DFT results

- carbon [No. 227], B substitutional (B_C), charge-neutral, 1 unpaired spin: r²SCAN (remark: rough, as its electronic state depends on the k-points) radial distance R of the 3 nearest C atoms from B 1.57 Å, distance between B and its 4th closest C neighbour 1.61 Å
- 3C-SiC [F-43m], interstitial B, charge +3: GGA-PBEsol radial distance R of the 4 nearest C atoms from B 1.75 Å, B–C bond-stretching stiffness for each of the 4 C atoms closest to B 1.8 eV/Å², radial distance R of the 6 nearest Si atoms from B 2.30 Å, B–Si bond-stretching stiffness for each of the 6 Si atoms closest to B 5.5 eV/Å²